Computed values

Task: estimate the r²SCAN result for the (11-20) surface of WMoCrC3 (P3m1) (5.7 Å film).
Answer: calculated band gap E$_{g}$ 0.00 eV